Calculated properties

Crystal	Space group	System	Method	Remark	Result
monoclinic HfO2	-	ruthenium on the hafnium site, net spin 1 μB at charge -3 and 0 μB at charge -4, in a metastable form at charge -3	DD-r2SCAN + one-dimensional multiphonon theory with HSE06 coupling	one charge is never the lowest (negative U); a lower electronic state was found; the carrier changes its orbital on the way; one vibration describes it poorly; the repulsion is overstated; such values missed their lab check badly, and real capture can be far faster	electron capture cross-section σn at 300 K via direct multiphonon emission, defect charge q = -3 before capture 2.6e-22 cm²
InGaZnO4	No. 10	rhenium on the gallium site, with its cations ordered, net spin 1 μB at charge +3 and 2 μB at charge +2	HISS + one-dimensional multiphonon theory with HSE06 coupling	from an extrapolated curve; other routes probably dominate; the repulsion is overstated; such values missed their lab check badly, and real capture can be far faster	direct MPE hole capture cross section at 300 K (initial charge +2) 8e-23 cm²
alpha-quartz SiO2	-	interstitial gold atom, net spin 1 μB at charge 0 and 0 μB at charge -1, in a metastable form at charge -1	DD-r2SCAN + one-dimensional multiphonon theory with HSE06 coupling	one charge is never the lowest (negative U); such values missed their lab check badly, and real capture can be far faster	electron capture cross-section σn at 300 K via direct multiphonon emission, defect charge q = 0 before capture 3.1e-21 cm²
wurtzite GaN	No. 186	interstitial molybdenum atom, net spin 2 μB at charge +2 and 1 μB at charge +1	HISS + one-dimensional multiphonon theory with HSE06 coupling	the carrier changes its orbital on the way; near or past the s-wave limit, so it only shows fast capture; such values missed their lab check badly, and real capture can be far faster	electron capture cross-section σn at 300 K via direct multiphonon emission, defect charge q = +2 before capture 2.2e-14 cm²
4H-SiC	No. 186	calcium on the silicon site, on the quasi-cubic site of Si, net spin 1 μB at charge -1 and 0 μB at charge -2	r2SCAN + one-dimensional multiphonon theory with HSE06 coupling	other routes probably dominate; such values missed their lab check badly, and real capture can be far faster	electron capture cross-section σn at 300 K via direct multiphonon emission, defect charge q = -1 before capture 2.5e-21 cm²
β-Si3N4	P63/m	As on N's site, on the N site with 3 Si neighbours at a mean 1.74 Å, net spin 0 μB at charge -2 and 1 μB at charge -3	DD-r2SCAN + one-dimensional multiphonon theory with HSE06 coupling	it has rearranged away from the named sites; one charge is never the lowest (negative U); the repulsion is overstated; such values missed their lab check badly, and real capture can be far faster	electron capture cross-section σn at 300 K via direct multiphonon emission, defect charge q = -2 before capture 3.5e-20 cm²
monoclinic Ga2O3	-	arsenic on the oxygen site, on the O site with 3 Ga neighbours at a mean 1.91 Å, net spin 0 μB at charge +1 and 1 μB at charge 0, in a metastable form at charge +1	r2SCAN + one-dimensional multiphonon theory with HSE06 coupling	a lower electronic state was found; one charge is never the lowest (negative U); one vibration describes it poorly; from an extrapolated curve; other routes probably dominate; such values missed their lab check badly, and real capture can be far faster	electron capture cross-section σn at 300 K via direct multiphonon emission, defect charge q = +1 before capture 4.5e-19 cm²
diamond cubic Si	-	tin–platinum defect pair (Sn_Si–Pt_Si), net spin 0 μB at charge 0 and 1 μB at charge -1	DD-r2SCAN + one-dimensional multiphonon theory with HSE06 coupling	the spin is unsure; from an extrapolated curve; such values missed their lab check badly, and real capture can be far faster	electron capture cross-section σn at 300 K via direct multiphonon emission, defect charge q = 0 before capture 3e-15 cm²
sapphire (Al2O3)	-	interstitial rhodium atom, net spin 1 μB at charge +2 and 2 μB at charge +1	r2SCAN + one-dimensional multiphonon theory with HSE06 coupling	the carrier changes its orbital on the way; other routes probably dominate; depends on where the coupling is taken; such values missed their lab check badly, and real capture can be far faster	electron capture cross-section σn at 300 K via direct multiphonon emission, defect charge q = +2 before capture 2.1e-24 cm²